DFT results

We ran r2SCAN+rVV10 shifted to the HSE06 gap on Cs3Dy3HfS8 (R-3m) (remark: 4f levels left out) and found that its computed onset above band gap is 0.65 eV, its onset of direct absorption at 10 per μm is 3.70 eV, its direct absorption at 589 nm is 0.00 per μm and its efficiency of an ideal solar cell 0.5 μm thick by direct absorption is 2.0 %.